Calculated properties

slab model of the orthorhombic Pca21 ZrO2 (001) surface (free-standing, 8 cation layers), polarized along c, with F⁻ adsorbates on the positive surface and fluorine substituted for oxygen on the negative, each at a coverage of 1 per 27 Å² by r2SCAN+rVV10 (remark: the same calculation in HSE06 missed its lab check; the k-mesh can miss a band edge) -> ionisation energy (from the bulk band edge, polarization's positive face) 6.63 eV, ionisation energy (from the bulk band edge, polarization's negative face) 7.56 eV
isolated slab with 6 metal-atom layers built from bulk P42/nmc HfO2 in the (110) orientation, Miller indices refer to a 3.6 × 3.6 × 5.2 Å cell, 1 O per 26 Å² cell on each surface replaced by 2 Cl each by HSE06 on r2SCAN+rVV10 geometries (remark: not checked against measurements; the film left that phase as it relaxed, and what it became depends on the search; the k-mesh can miss a band edge) -> ionisation energy (mean of both faces) 8.93 eV, electron affinity (mean of both faces) 4.49 eV, calculated band gap (counting any surface states) 4.44 eV
a free-standing (111) film of 5 cation layers cut from polar orthorhombic (Pca21) Hf0.5Zr0.5O2, polar axis c, Hf and Zr in alternate planes, at -3% biaxial strain, with 1 × (OH⁻ added on the positive face and H⁺ added on the negative face) per 43 Å² cell by one-shot HSE06 on r2SCAN+rVV10 orbitals and geometries (remark: not checked against measurements; sensitive to the arrangement of H; the k-mesh can miss a band edge) -> ionisation energy (polarization's positive face) 7.35 eV, ionisation energy (polarization's negative face) 7.28 eV, electron affinity (polarization's positive face) 1.68 eV, electron affinity (polarization's negative face) 1.62 eV, calculated band gap (counting any surface states) 5.66 eV